Q: What does rev-vdW-DF2 give for a SiH₃I surface species on ScSi(010) with Sc and Si in the topmost layer (axis lengths c < a < b) (remark: a pose with a barely broken bond is lower; some starts fell apart, so it may be short-lived)?
A: The shortest bond from adsorbate Si to surface Sc is 2.74 Å, the shortest bond from adsorbate Si to surface Si is 2.88 Å, the shortest bond from adsorbate H to surface Sc is 1.98 Å, the shortest bond from adsorbate I to surface Sc is 3.23 Å, the longest Si-H bond length within the adsorbate is 1.67 Å and the Si-I bond length within the adsorbate is 2.82 Å.